Computed values

Ni(C₂H₄)Cl* on Al-terminated Ni₂Al₃(101̄1) | r2SCAN+rVV10//rev-vdW-DF2 (remark: the same calculation in rev-vdW-DF2 missed its lab check; a bond is so stretched that an adsorbate may be little more than its pieces) | formation energy (against Ni(s), CH4(g), HCl(g) and H2(g)) -1.03 eV
dimerized Si₀.₅Ge₀.₅(100)-(2×1) with all dimer atoms singly capped by hydrogen, etch step (*Ge)(*Si)(*SiH)GeF + HF(g) + H2O(g) → (*Ge)(*Si)GeF2 + *SiH2 + H2O(g) (HF breaking the Ge-Si dimer bond, with H2O as the proton's relay), reactive Ge (initial bond lengths to F, Si, Si, Ge of 1.77, 2.40, 2.46, 2.44 Å), scission of the 2.46 Å bond, 1.22 nm² supercell | r2SCAN+rVV10 (remark: its k-points omit Γ, so the gap may be too wide; one random arrangement of the alloy) | calculated gap of the thin slab with its surface states (before the step) 1.65 eV | calculated gap of the thin slab with its surface states (at the transition state) 1.65 eV | calculated gap of the thin slab with its surface states (after the step, with any gaseous product gone) 1.73 eV
tetragonal (P42/nmc) ZrO2 with Si on 3.12% of the cation sites and Sn on 3.12% of the cation sites, stress-free, one quasi-random Zr30SiSnO64 cell | HSE06 on r2SCAN+rVV10 geometries (remark: the same calculation in r2SCAN+rVV10 missed its lab check) | energy relative to the polar Pca21 phase -12.1 meV per formula unit
the aqueous oxidation of the Ge-H bond of GeH2(GeH3)-H (a cluster model of germanium) by H2SO5, 3 further explicit waters, etchant at 1 mol/L, its parts already together, one-step oxidation | ωB97M-V/C-PCM//B3LYP-D4 (remark: this method missed its lab check; the change with temperature is unreliable; B3LYP-D4 and ωB97M-V disagree, so the saddle may be misplaced; probably too high, as this functional overestimates saddles with a long O-O bond; ωB97M-V's barriers for Ge and SiGe are far above those from measured etch rates) | log10 of the Eyring rate per bond in s⁻¹ (80 °C, 1 mol/L of preassociated etchant) -11.3 | log10 of the Eyring rate per bond in s⁻¹ (130 °C, 1 mol/L of preassociated etchant) -9.2